Simulation summary

Compound  Symmetry  Case  Functional  Remark  Result
corundum-type V2O3  R-3c  Mg substituting for V, 1 in 16  PBEsol  doubtful: the cell isn't fully relaxed  density of states N(E) averaged over approximately EF ± 0.4 eV 0.544 states/eV per atom; spin polarization near the Fermi level 30.52 %; cell spin magnetic moment 15.95 Bohr magnetons; largest atomic spin magnetic moment 0.971 Bohr magnetons
monoclinic SnSi₁₁  Pm, monoclinic  B atom occupying a Si lattice site (site 6 of 11), site fraction 1/22  r2SCAN  -  a-axis lattice constant 6.723 angstrom; cell length b 3.819 angstrom; lattice constant c 9.537 angstrom; ⟨dNN⟩ (dopant site, 4-fold coordination) 2.114 angstrom; change in average atomic volume -3.798 %
rhombohedral Ta₂WTi₂C₅  R-3m, rhombohedral  neutral Ti vacancy defect, 40-atom simulation cell, with respect to the elemental phases  r2SCAN  -  ΔEf 5.79 eV
rhombohedral Bi₂KSbO₆  R3, rhombohedral  -  DD-r2SCANH  -  calculated largest energy gap near the Fermi level 4.574 eV; calculated energy of the lowest unoccupied state relative to the highest occupied state 4.574 eV
monoclinic CuRaB₂O₅  C2, monoclinic  neutral Cu self-interstitial, 27 atoms/cell  PBEsol  -  largest atomic spin magnetic moment 0.555 Bohr magnetons
Pu2Ni2Sn  P4/mbm  (100) surface, 7.0 Å film  HISS  not the ground state  calculated energy gap 0.00 eV
tetragonal ZnCuPt₂  P4/mmm, tetragonal  Al atom occupying a Zn lattice site, site fraction 1/8  r2SCAN+SOC  doubtful: the average over energy may be far from the value at the Fermi level itself, and can even change the other way  density of states N(E) averaged over approximately EF ± 0.4 eV 0.474 states/eV per atom
monoclinic Cr₃V₄  Cm, monoclinic  -  r2SCAN+rVV10  -  density of states N(E) averaged over approximately EF ± 0.2 eV 0.972 states/eV per atom